Calculated properties

- gaseous Mo(CO)5(PF3), name: pentacarbonyl(trifluorophosphine)molybdenum: binary-encounter-Bethe (BEB) theory on Hartree-Fock orbitals with an ωB97M-V threshold (remark: not checked against measurements; its ionization threshold is unsure; Hartree-Fock's electronic state may differ from DFT's) total ionization cross section at an incident electron energy of 10 eV 0.434 Å², total ionization cross section at an incident electron energy of 12 eV 1.29 Å², total ionization cross section at an incident electron energy of 15 eV 2.45 Å², total ionization cross section at an incident electron energy of 20 eV 4.96 Å², total ionization cross section at an incident electron energy of 30 eV 11.6 Å², total ionization cross section at an incident electron energy of 50 eV 18.5 Å²